## cubic AlGe₂TaO₆ [No. 225], under 2.5 GPa pressure
PBEsol results
theoretical minimum vertical band gap: 1.998 eV

## tetragonal AlCdZn [No. 99], uniaxial [110] strain of -2%
PBE+D3(BJ) results
theoretical band gap: 0.0 eV

## monoclinic aluminum chloride (AlCl₃) [No. 12], (001) in-plane biaxial strain of -2.25%
PBE+D3 results
theoretical minimum vertical band gap: 5.162 eV

## monoclinic Sb₄S₃Te₃ [No. 12], (001) in-plane biaxial strain of +2%
PBE+D3(BJ) results
mean atomic volume: 29 Å³/atom

## trigonal Ga₂PbH₂ [No. 164]
PET-OMat-S (machine-learned potential) results
formation enthalpy: 0.2 eV atom⁻¹

## trigonal Si₃H [No. 164], (0001) in-plane biaxial strain of +2%
rev-vdW-DF2 results
remark: without LO-TO splitting
highest-frequency Γ mode without LO–TO splitting: 2108 cm^-1

## PbSn₃S₂Se₂, sheet
PBEsol results
remark: doubtful
ionization potential (IP): 4.5 eV

## hexagonal AgPd [No. 187]
PET-OMat-S (machine-learned potential) results
formation enthalpy: -0.1 eV atom⁻¹